[r²SCAN+SOC] Nb2Cu in P4/nmm, (100) surface, 8.1 Å film: density of electronic states g(E) within roughly 0.2 eV on either side of the Fermi level = 0.736 states/eV per atom
[HSE12s] La4AlSbSeS in P-1, No. 2 (remark: doubtful: it includes the strain energy of another functional's geometry): ΔH_mix relative to La4AlSbSe2 (P2/m) and La4AlSbS2 (P2/m) = 4.623 meV per atom